Calculated properties

formula  space group  functional  result  measured
YCoC  P42/mmc  HSE12s  calculated VBM–CBM gap 0.0 eV  band gap 0 eV (a metal, no gap)
SbSe₂  C2, No. 5  HSE06+D3  cell volume per atom 28 A^3/atom  -